First-principles data

Within one-shot HSE06 on r²SCAN+rVV10 orbitals and geometries, an unsupported 4-cation-layer HfO<sub>2</sub> (-111) slab cleaved from the monoclinic P21/c phase (unpassivated) (remark: not checked against measurements; the k-mesh can miss a band edge) is found to have an average bulk-based EA of the two surfaces of 2.26 eV.

Within r²SCAN+rVV10, an unsupported 6-cation-layer Hf<sub>0.5</sub>Zr<sub>0.5</sub>O<sub>2</sub> (001) slab cleaved from the monoclinic P21/c phase (strained +1.5% along both in-plane axes, Hf and Zr on alternating atomic planes, nothing adsorbed) (remark: not checked against measurements; the k-mesh can miss a band edge) is found to have an electron affinity (EA) from the bulk conduction band minimum, higher-vacuum-level face of 3.34 eV and an E<sub>vac</sub> − E<sub>CBM</sub>(bulk) at the face with the lower vacuum level of 3.26 eV.

Within r²SCAN+rVV10, an unsupported 6-cation-layer ZrO<sub>2</sub> (010) slab cleaved from the monoclinic P21/c phase (2 NH<sub>3</sub>(ads) per side per cell, cell area 27 Å²) (remark: not checked against measurements; sensitive to the arrangement of H; the k-mesh can miss a band edge) is found to have an average bulk-based EA of the two surfaces of 0.68 eV.